Computed values

ordered Mg<sub>0.25</sub>Cd<sub>0.25</sub>Zn<sub>0.5</sub>O (space group #6), (001) in-plane biaxial strain of +1.6% / SevenNet-l3i5 (machine-learned potential) / strain energy E<sub>s</sub>: 3.122 meV/atom / average in-plane stress (σ<sub>xx</sub> + σ<sub>yy</sub>)/2 (tensile > 0): 2.335 GPa